Crystal; Symmetry; Functional; Result
Ca₂WAl; Pmma, No. 51; DFT-r2SCAN; "density 4.12 g/cm³; energy above competing phases 64 meV/atom; cohesive energy 4.03 eV/atom; states at Fermi level 0.55 per eV per atom"
CuGaAl₂O₅; Pmn2₁, No. 31; DFT-r2SCAN; net moment 0.00 μB per atom